## non-crystalline Fe-Zr-Ga-Mo (17 at.% Zr, 10 at.% Ga and 7 at.% Mo, balance Fe)
DFT (r2SCAN) results
remark: a learned potential made the glass
ρ: 7.680 g/cm³
average CN: 12.4
avg. bond length: 2.728 angstrom
formation energy E_f: 0.039 eV/atom

## amorphous Si71Li29 oxide
r²SCAN+rVV10 results
remark: a learned potential made the glass
ρ: 2.390 g/cm³
Young's modulus: 69.364 GPa
average number of nearest neighbors per cation: 3.919
avg. bond length: 1.727 angstrom
formation energy E_f: -2.872 eV/atom